Calculated properties

CCSD(T) with measured sublimation enthalpies gives the reaction 3 MoO2Cl2(g) + 4 N2H4(g) → Mo(s) + 2 MoOCl3(g) + 4 H2(g) + 4 N2(g) + 4 H2O(g) a ΔH$_{rxn}$(298 K) of -4.61 eV. LC-ωPBE-D3(BJ)/SMD//B3LYP-D4 gives the aqueous cleavage of the Ge-O bond of GeH(GeH3)2-OH (a cluster model of germanium) by water (associative mechanism, in pure water, 3 extra water molecules treated explicitly) (remark: this method missed its lab check) a free energy of the pre-reaction complex with respect to the isolated reactants at 25 °C of 10.8 kJ/mol, a ΔG(separated reactants → intermediate adduct) at 25 °C of 100.9 kJ/mol and a G$_{rel}$ of the product complex (25 °C, reference: infinitely separated reactants) of 9.4 kJ/mol. PBE0-D3(BJ)//ωB97X-D3(BJ) predicts that the gas-phase ligand exchange Ti(CH3)2Cl2 + Al(CH3)3 → Ti(CH3)3Cl + Al(CH3)2Cl (remark: not checked against measurements) has a H(products) − H(reactants) at 298 K of 20.3 kJ/mol. PBEsol ΔSCF on r2SCAN+rVV10 geometries predicts that a Cl atom (in Cl3Si; bonded to Si, and to Ru of the surface; one of 2 alike) of the adsorbed product of the step SiCl4 → SiCl3* + Cl* on bare (0001)-oriented ruthenium surface (surface coverage 0.99 nm⁻²) (remark: its lab check passed, but had no case like this; the product may have lower forms) has a Cl 2p3/2 binding energy (referenced to the Fermi level, calibrated to one measured line) of 199.18 eV. GGA-PBEsol gives the band of the O-H stretch of hydrogen-bonded OH bonded to Si (one mode per cell) at the reacting site after the step O-Mo(NMe2)3* → O-MoH(NMe2)2* + MeN=CH2 (earlier: Mo(NMe2)4 binds at O-H and loses NMe2 as HNMe2) on SiO$_2$(101) (α-cristobalite, 4.9 single silanols/nm²) (cell covering 1.6 square nanometres) (remark: the product may have lower forms) an average length of the stretching bonds of 0.995 Å. r2SCAN+rVV10 gives a CuInP$_2$S$_6$-type monolayer of CuInP$_2$Se$_6$ (at +1% biaxial strain, uniform polarization reversal at fixed lattice, starting with the dipole pointing up, s is the path length over all atoms) (remark: not checked against measurements) an electrostatic potential difference at s = 0.24 Å (top vacuum minus bottom vacuum) of 0.35 V, an electrostatic potential difference at s = 0.48 Å (top vacuum minus bottom vacuum) of 0.31 V, an electrostatic potential difference at s = 0.73 Å (top vacuum minus bottom vacuum) of 0.24 V, an electrostatic potential difference at s = 1.01 Å (top vacuum minus bottom vacuum) of 0.15 V, an electrostatic potential difference at s = 1.25 Å (top vacuum minus bottom vacuum) of 0.07 V and an electrostatic potential difference at s = 1.51 Å (top vacuum minus bottom vacuum) of 0.00 V. GGA-PBEsol predicts that arsenic incorporated on the oxygen sublattice in wurtzite beryllia (uncharged, spin magnetic moment 1 μ$_B$) (remark: its small supercell probably lowers the symmetry; from a small supercell, whose images affect the defect strongly) has a d$_{NN}$(As–Be) of 1.97 Å, an As–Be distance to the 2nd nearest Be atom of 2.00 Å, a separation between arsenic and its 3rd closest neighbouring beryllium atom of 2.03 Å and a 4th shortest As–Be interatomic distance of 2.03 Å. HSE06-D3(BJ)//r2SCAN+rVV10 gives the etch step (*Ge)(*GeH)2Ge(OH) + H2O(g) → (*GeH)2Ge(OH)2 + *GeH (H2O breaking the Ge-Ge back bond) on Ge(110) with a single hydrogen atom chemisorbed on each first-layer germanium atom (computational cell spanning 1.36 nm² in the surface plane) (remark: not checked against measurements) an energy change on adsorption of the intact reactant (negative if bound) of -0.34 eV and a reaction energy ΔE$_r$ (product relative to isolated reactants) of 0.46 eV. r2SCAN + T-matrix and Boltzmann transport gives a substitutional lanthanum dopant in diamond (carbon) (neutral charge state, 1 unpaired electron, defect concentration 1 × 10²⁰ cm⁻³) (remark: this method missed its lab check; leaves out scattering by the defect's spin or reorientation; rough, as its electronic state depends on the k-points; the force constants are rough) an average phonon-defect scattering rate at 4 THz due to the mass difference only of 10 ns⁻¹, an average phonon-defect scattering rate at 6 THz due to the mass difference only of 290 ns⁻¹, an average phonon-defect scattering rate at 8 THz due to the mass difference only of 620 ns⁻¹, an average phonon-defect scattering rate at 12 THz due to the mass difference only of 91 ns⁻¹, an average phonon-defect scattering rate at 16 THz due to the mass difference only of 57 ns⁻¹ and an average phonon-defect scattering rate at 24 THz due to the mass difference only of 76 ns⁻¹. PBEsol on r2SCAN geometries gives an Ru atom dissolved interstitially in amorphous ZnSnO$_3$ (charge +4, Fermi level at the gap centre, ⟨lowest-energy site⟩ averaged over the simulation cells) (remark: not checked against measurements; a learned potential made the glass; charge or spin leaves the guest in some cells; an electronic state is unsure) a solution energy with bulk ruthenium as the reference state of -1.07 eV and a solution energy referenced to the isolated Ru atom of -8.84 eV. HSE06-D3(BJ) on r2SCAN+rVV10 geometries predicts that a single F atom on free-standing single-layer 1H-WS$_2$ with a monovacancy in the upper S plane (permeation TS) (remark: bonds of the sheet break open) has a net magnetic moment of 1 μ_B and a computed zone-center energy gap in a periodic sheet of 80 atoms of 0.55 eV. HSE gives an O vacancy plus added NH near the interface between amorphous HfO$_2$ and the amorphous SiO$_2$ beneath it (1.2 Å into the a-HfO$_2$ from interface 1) (remark: one site in one model; the passivant doesn't stay bonded at the defect) a net magnetic moment (spin only) in charge state +3 of 1 μ_B and a Hirshfeld spin on the main spin-bearing atom, N, q = +3 of 0.64 μ_B. dielectric-dependent range-separated hybrid r2SCAN predicts that freestanding monolayer h-BN with Zr substituted at the B site (remark: the electrons may not be bound; such values missed their lab check) has a (−1/0) acceptor level above the valence band of 6.58 eV and a (0/-1) charge transition level relative to the vacuum level of -1.26 eV. DD-PBE0 predicts that interstitial H in amorphous In-Hf oxide (In:Hf = 5:1) (mean over sites) (remark: a learned potential made the glass; not checked against measurements; in r2SCAN it would probably ionise first at some sites) has a lowest single-jump barrier, M–H → M′–H, charge -1 of 0.88 eV. harmonic transition-state theory on RPBE//rev-vdW-DF2 predicts that the loss of one H atom from adsorbed CH$_2$CNHCH$_2$ to the Ni(111) surface, leaving CH$_2$CNHCH* and H* has a log10 of the forward rate constant in s⁻¹ at 200 °C of 8.2, a log10 of the forward rate constant in s⁻¹ at 300 °C of 9.1, a log10 of the forward rate constant in s⁻¹ at 400 °C of 9.8 and a log10 of the reverse rate constant in s⁻¹ at 300 °C, per site at unit coverages of 7.9. rev-vdW-DF2 predicts that the loss of one H atom from adsorbed RhH(CO)$_4$ to the Rh(111) surface, leaving Rh(CO)$_4$* and H*, at a CO precoverage of 6.0 per nm² (1.01 nm² of surface per periodic cell) (remark: this method puts whole depositions too far uphill; a ligand is bound by another atom than usual; an adsorbed state may be short-lived; it may split as it lands; the layer rearranges into a higher form than its reference, and a lower one may exist) has a ΔE$_{rxn}$ (species adsorbed separately) of -0.79 eV. HSE gives vanadium (V, which isn't a vacancy) on Si's site in 3C-SiC in F-43m (3C polytype, charge 0, spin 1/2, about D2d symmetry, nucleus: Si with 4 C at 1.88 to 1.89 Å, 3.09 Å from the atom with the most spin, mean of 4 alike) a Voronoi spin population of the atom of 0.000 electrons, a l = 1 component of the spin population in the atom's PAW sphere of -0.001 electrons and a d-orbital spin population in the atom's PAW sphere of -0.001 electrons. ωB97X-D3(BJ) predicts that Ir(acac) + HCl → IrH(acac)Cl (oxidative addition, gas phase) (acac: acetylacetonate) has a Hirshfeld (stockholder) charge of iridium in the product of 0.29 e. rev-vdW-DF2 predicts that an AP-stacked CdI$_2$-type ZnBr$_2$-on-PtSe$_2$ bilayer in the AbC BaC registry (anion positions in capital letters, lowest plane first, strained to remove the lattice mismatch) (remark: not checked against measurements; sensitive to the choice of valence shells) has a stacking energy ΔE$_{stack}$ relative to the AbC AcB registry of -2.85 meV per unit cell and an interlayer distance between facing atomic planes of 3.182 Å. r2SCAN+rVV10 gives a slab model of the antipolar orthorhombic Pbca ZrO$_2$ (211) surface (free-standing, 5 cation layers) (Miller indices referred to a 10.1 × 5.3 × 5.1 Å cell, NH substituted for O, 4 per 91 Å² surface cell on each side) (remark: not checked against measurements) a mean bond length of surface nitrogen with 4 cation neighbours of 2.13 Å, an average Bader charge on surface N atoms bonded to 4 cations of -1.67 e, an average M–NH bond length for surface NH coordinated to 3 cations of 2.28 Å, an average Bader charge of surface NH bonded to 3 cations of -1.22 e, an average M–NH$_2$ bond length for surface NH$_2$ coordinated to 2 cations of 2.33 Å and an average Bader charge of surface NH$_2$ bonded to 2 cations of -0.65 e. r²SCAN predicts that a Zn atom (neighbours O at 1.92, 1.96 and 1.97 Å; nearest metal Zn at 2.91 Å; 4.09 Å from the defect) at an O vacancy holding one H (charge 0; as H on metal; the missing O was bonded to 1 In and 3 Zn; nearest metals Zn at 1.9 Å, Zn at 2.2 Å, Zn at 2.2 Å, In at 2.7 Å and Zn at 3.1 Å) in amorphous indium zinc oxide with an atomic In:Zn ratio of 1:5 (remark: a learned potential made the glass; it may ionize in a larger cell; this form is never the stable one in HSE06) has an atomic s spin population ρ$_s$ in the PAW sphere of 0.035 electrons, a p contribution to the atom's net spin in its projector augmented-wave (PAW) sphere of 0.036 electrons and a d-orbital spin population in the atom's PAW sphere of 0.008 electrons. RPBE on rescaled r2SCAN geometries gives a suspended 2 nm diameter [110]-oriented nanowire of tungsten disilicide in I4/mmm (106 atoms per unit cell, composition W$_{36}$Si$_{70}$) a Fermi-level DOS per atom of 0.470 states/(eV atom). DD-r2SCAN predicts that Ga on Zn's site next to a vacancy of Zn in InGaZnO4 in P2/m (with its cations ordered, net spin 1 μB at charge +2 and 0 μB at charge +1) (remark: one charge is never the lowest (negative U); such values missed their lab check) has a reorganisation energy λ for q = +2, starting at the q = +1 equilibrium geometry of 1.46 eV, a S$_{HR}$ in charge state +2, from the geometry of charge state +1 of 40, an effective harmonic phonon energy of the q = +2 potential energy curve in the +2/+1 configuration coordinate diagram of 33 meV, a reorganisation energy λ for q = +1, starting at the q = +2 equilibrium geometry of 1.64 eV, a S$_{HR}$ in charge state +1, from the geometry of charge state +2 of 42 and an effective harmonic phonon energy of the q = +1 potential energy curve in the +2/+1 configuration coordinate diagram of 36 meV. r2SCAN+rVV10//rev-vdW-DF2 gives the loss of one H atom from adsorbed HCHO to the Ir(111) surface, leaving HCO* and H*, at a CO precoverage of 7.8 per nm² (1.03 nm² of surface per periodic cell) (remark: the same calculation in rev-vdW-DF2 missed its lab check on clean surfaces' barriers; the layer rearranges into a higher form than its reference, and a lower one may exist; the saddle is mainly another motion than the bond's breaking) an activation energy from the adsorbed reactant of 0.15 eV and an E$_a$ of the reverse step, with the products adsorbed apart as the reference of 0.81 eV.